First-principles data

r2SCAN molecular dynamics run on initially bare Si(100), with buckled dimers (p(2×2)), then modified (added HBr: 5.1 per nm²), recoil ejection of Br from the surface, kick along the outward normal to the Br atom, which has 1 Br-Si bond to the surface and is outermost, 1.18 nm² cell at 0 K, one trajectory after a recoil of 5.062 eV finished: increase in potential energy at t = 16.19 fs = 0.83 eV, increase in potential energy at t = 33.79 fs = 1.76 eV, increase in potential energy at t = 53.59 fs = 2.63 eV, increase in potential energy at t = 79.99 fs = 3.58 eV, increase in potential energy at t = 112.99 fs = 4.08 eV